{"formula": "CH3O adsorbed on Rh(111) precovered with 11.9 O per nm²", "case": "1.01 nm² cell", "xc": "rev-vdW-DF2", "nearest-neighbour O_ads–Rh_surf distance [Å]": 2.08, "C-H bond length of the adsorbed species [Å]": 1.10, "C-O bond length of the adsorbed species [Å]": 1.43}